Simulation summary

When a surface Ti atom (bonded to 5 N, and to Cl of the adsorbate; 0.1 Å above the adsorbate-free surface's top heavy atom; one of 2 alike) beside the adsorbed product of the step MoO2Cl* → MoO2* + Cl* (earlier: MoO2Cl2 dissociates at its bond to Cl) on bare TiN(100) (coverage 0.86 per nm²) is calculated with r²SCAN+rVV10 (remark: the product may have lower forms), the shortest bond length Ti-N is 2.12 Å, the longest bond length Ti-N is 2.23 Å and the bond length Ti-Cl (to the adsorbate) is 2.30 Å.